Simulation summary

scattering in proportion to the density of states in r2SCAN predicts that Bi3W2SbO12 (#1) (temperature: 900, doping: 19) has a thermoelectric power for 10¹⁹ electrons/cm³ at 900 K in the DOS scattering model of -523 uV/K and a Seebeck coefficient at 900 K and a hole concentration of 10¹⁹ cm⁻³ (scattering rate proportional to the DOS) of 522 uV/K.